Computed values

DFT-PBEsol gives monoclinic Fe5Si in C2/m (spin-restricted) a density of states within about 0.2 eV of the Fermi energy of 1.596 states/eV per atom and an E − EFM (reference started ferromagnetic) of 122.4 meV per Fe atom.
MS-PBEl gives tetragonal ZrCrCu in P4/nmm (remark: not the ground state; doubtful) a density of states within about 0.2 eV of the Fermi energy of 1.107 states/eV per atom.
rev-vdW-DF2 predicts that monoclinic TaWZrS6 in Cm has a density of states within about 0.2 eV of the Fermi energy of 0.400 states/eV per atom.
DFT-PBEsol predicts that tetragonal SrTaO3 in I4/mcm has a density of states within about 0.2 eV of the Fermi energy of 0.235 states/eV per atom.
DFT (r2SCAN) gives B2 MgY in Pm-3m a density of states within about 0.2 eV of the Fermi energy of 1.133 states/eV per atom and an average vF of 3.420 10⁵ m/s.
optPBE-vdW gives tetragonal LaFe2AlO6 in P4/mmm a density of states within about 0.2 eV of the Fermi energy of 0.453 states/eV per atom, a spin polarisation in the vicinity of the Fermi level of -40.61 % and a maximum site-projected spin moment of 2.491 Bohr magnetons.
DFT-PBEsol gives tetragonal CaWMnP2 in I-4m2 (+2% axial strain in the [100] direction) a density of states within about 0.2 eV of the Fermi energy of 0.651 states/eV per atom, a spin polarisation in the vicinity of the Fermi level of -2.92 %, a maximum site-projected spin moment of 2.315 Bohr magnetons, a strain energy of 2.185 meV per atom and an applied uniaxial stress (σ > 0 for tension) of 2.318 GPa.
DFT (r2SCAN) gives hexagonal TaRu2 in P6_422 (P = 2 GPa) a density of states within about 0.2 eV of the Fermi energy of 1.147 states/eV per atom.
HSE06+D3(BJ) gives monoclinic TaPtSe3Te in Cm ((100) plane strained biaxially by +2%) a density of states within about 0.2 eV of the Fermi energy of 0.394 states/eV per atom.
DFT-PBEsol gives orthorhombic CaRhSe3 in Cmcm ((001) plane strained biaxially by +1%) a density of states within about 0.2 eV of the Fermi energy of 0.489 states/eV per atom, a strain energy of 1.572 meV per atom and an avg. in-plane stress (+ = tension) of 1.237 GPa.
hybrid DFT (HSE06) predicts that tetragonal CrZn3 in I4/mmm has a density of states within about 0.2 eV of the Fermi energy of 0.342 states/eV per atom, a spin polarisation in the vicinity of the Fermi level of -9.71 % and a maximum site-projected spin moment of 3.935 Bohr magnetons.
DFT (LDA) gives cubic Pd3In in Pm-3m a density of states within about 0.2 eV of the Fermi energy of 0.773 states/eV per atom and an average vF of 3.673 10⁵ m/s.
r²SCAN+rVV10 gives WAsBi in I4/mmm a density of states within about 0.2 eV of the Fermi energy of 0.667 states/eV per atom.
DFT (LDA) predicts that B2Al2NP3 in P3m1 has a density of states within about 0.2 eV of the Fermi energy of 0.087 states/eV per atom.
DFT (r2SCAN) gives monoclinic PdAuAg2Sn6 in P2 (+0.8% axial strain in the [100] direction) a density of states within about 0.2 eV of the Fermi energy of 0.383 states/eV per atom, a strain energy of 0.162 meV per atom and an applied uniaxial stress (σ > 0 for tension) of 0.310 GPa.
TM predicts that orthorhombic Mg4Sn3 in Immm (P = 1 GPa) has a density of states within about 0.2 eV of the Fermi energy of 0.405 states/eV per atom.
DFT (r2SCAN) gives hexagonal Mn5Au in P-62m (remark: doubtful) a density of states within about 0.2 eV of the Fermi energy of 0.631 states/eV per atom, a spin polarisation in the vicinity of the Fermi level of -2.32 %, a modulus of rigidity (Hill average) of 43.22 GPa, an aggregate Young's modulus Y (VRH) of 110.2 GPa, a C11 of 139.9 GPa and a C12 of 79.15 GPa.
DFT (r2SCAN) gives cubic Ca3ZnO in Pm-3m ((110) plane strained biaxially by -2%) a density of states within about 0.2 eV of the Fermi energy of 0.571 states/eV per atom, a strain energy of 6.337 meV per atom and an avg. in-plane stress (+ = tension) of -2.371 GPa.
DFT (LDA) predicts that tetragonal Hf4NbN4 in I4/m has a density of states within about 0.2 eV of the Fermi energy of 0.338 states/eV per atom.
LAK gives hexagonal Hf4MgC2As in P-6m2 (+1.6% axial strain in the [0001] direction) a density of states within about 0.2 eV of the Fermi energy of 0.474 states/eV per atom.
DFT-PBEsol predicts that tetragonal SrMoPO2 in P4/mmm (P = 12 GPa) has a density of states within about 0.2 eV of the Fermi energy of 0.293 states/eV per atom.
HISS+SOC gives BaCaTaNbO6 in F-43m a density of states within about 0.2 eV of the Fermi energy of 0.227 states/eV per atom.
DFT (r2SCAN) gives tetragonal Ru5CoNi2 in I4/mmm a density of states within about 0.2 eV of the Fermi energy of 1.072 states/eV per atom, a spin polarisation in the vicinity of the Fermi level of 4.65 % and a maximum site-projected spin moment of 1.725 Bohr magnetons.
DFT (r2SCAN) predicts that tetragonal Sr2CdPd4Sb3 in P-4m2 (remark: doubtful) has a density of states within about 0.2 eV of the Fermi energy of 0.392 states/eV per atom.